First-principles data

r²SCAN+rVV10 predicts that TaCl5 adsorbed on Ru(0001), with a quarter layer of O in hcp hollows (2×2) (coverage 0.99 per nm², intact) (remark: not checked against measurements) has an adsorption energy (negative if bound) of -3.10 eV.

r²SCAN+rVV10//rev-vdW-DF2 predicts that the reaction SiH* → H* + Si* on Si-terminated C49-TiSi2(021) (axes a < c < b) (remark: the same calculation in rev-vdW-DF2 missed its lab check) has an E_TS − E_IS, with the adsorbed reactant as initial state of 0.46 eV.

transition-state theory on optB88-vdW//r²SCAN+rVV10 gives the reaction O-H* + MoOF4 → O-MoOF3* + HF at a full inhibitor layer of acetic acid (bound by AcOH + OH* → C2H3O2* + H2O; 5.4 per nm²), less one molecule per cell, on a-Al2O3 with an OH site density of 7.2 sites/nm² (1.11 nm² cell, gas at 10 Pa) (remark: not checked against measurements; one patch of a glass that a learned potential made; the reference layer relaxed to a lower form; the slab has a lower form; with estimated vibrations) an Arrhenius activation energy at 400 °C, relative to the adsorbed state of 1.59 eV, a common logarithm of the forward reaction rate coefficient (per second, from the adsorbed state) at 400 °C of 1.4, a lg(k_rev/s⁻¹), T = 400 °C of 9.0 and a log10 of the reaction probability at 400 °C of -9.2.

rev-vdW-DF2 gives CH3C(N)NC adsorbed on Ir(111) (remark: this method missed its lab check) a ΔE_form with CH4, NH3 and H2 gases as the energy reference of 3.94 eV.

optB88-vdW//rev-vdW-DF2 gives the reaction HI* → H* + I* on Rh(111) precovered with 6.0 I per nm² (1.01 nm² cell) (remark: not checked against measurements) a reaction energy relative to isolated adsorbed species, without coadsorbate interactions of -0.89 eV.

PBEsol on rescaled r²SCAN geometries gives (111) cleavage with N occupying interstitial sites on the fracture plane in cubic Cu (space group Fm-3m, cubic) (4.52 N per nm² or 1 per 4 primitive cells of the plane, neutral cell, cut between atomic planes 2.06 Å apart) (remark: not checked against measurements) a change in work of separation per N solute atom vs. the undoped crystal, without surface relaxation of -0.31 eV, an ideal cleavage strength (rigid separation, estimated at the opening where the r2SCAN stress peaks) of 23.7 GPa and a relative change in peak traction compared with the pure crystal, estimated at the r2SCAN peak opening of -0.2 %.

a collision-limit estimate on PBE0-D3(BJ) predicts that the gas-phase reaction TeMe(NMe2) → TeMe + NMe2 (remark: not checked against measurements; spin-orbit coupling is treated only roughly) has an upper limit of log10 k∞ (k∞ in s⁻¹) at 200 °C of 1.0, an upper limit of log10 k∞ (k∞ in s⁻¹) at 300 °C of 4.1 and an upper limit of log10 k∞ (k∞ in s⁻¹) at 400 °C of 6.3.

transition-state theory on ωB97M-V//r²SCAN+rVV10 gives MoOF4 adsorbed on a-MoO3 with 4.1 OH/nm² (Mo native oxide model) (1.46 nm² cell) (remark: not checked against measurements; one patch of a glass that a learned potential made) an Arrhenius activation energy of molecular desorption at 250 °C of 0.81 eV, a log10[k_des,mol (s⁻¹)] at 150 °C of 7.2, a log10[k_des,mol (s⁻¹)] at 250 °C of 9.1, a log10[k_des,mol (s⁻¹)] at 350 °C of 10.3 and a log10[k_des,mol (s⁻¹)] at 450 °C of 11.2.

HSE06 predicts that a Si-for-Zr substitution (Si_Zr) in monoclinic ZrO2 (charge +1, spin 1/2, about C1 symmetry, nucleus: Zr with 7 O at 2.08 to 2.19 Å, 2.08 Å from the atom with the most spin) (remark: the isotropic part is numerically unsure by about 3 MHz; the isotropic part lacks core polarization) has a smallest-magnitude principal value of the ⁹¹Zr hyperfine tensor of 13.6 MHz, a ⁹¹Zr hyperfine interaction tensor eigenvalue of second-largest magnitude of 14.2 MHz and a zirconium-91 principal hyperfine coupling (largest in magnitude) of 15.3 MHz.

ωB97M-V//PBE0-D3(BJ) in PySCF gives the gas-phase reaction Ga(NHMe)3 → GaH(NHMe)2 + HN=CH2 (remark: not checked against measurements) a molar enthalpy of reaction, Δ_rH_m, at 298 K of 124.6 kJ mol⁻¹.

r²SCAN gives Ge substituting for In at the (110) antiphase boundary in cubic InP (space group F-43m, cubic) (after sliding sideways from the ideal structure, charge +1) a Bader charge of Ge at the site nearest the fault plane of 0.43 e, a d_NN(Ge), site closest to fault plane of 2.374 Å, a Bader charge of Ge far from the fault of 0.78 e and a Ge nearest-neighbour distance far from the fault plane of 2.381 Å.

rev-vdW-DF2 predicts that the reaction cyclo[C(CH2CH3)CH2CH2CH2CH2CH2]* → cyclo[C(CH2CH3)CH2CH2CH2CH2CH]* + H* on Mo(111) (remark: not checked against measurements) has a reaction energy relative to isolated adsorbed species, without coadsorbate interactions of -0.51 eV.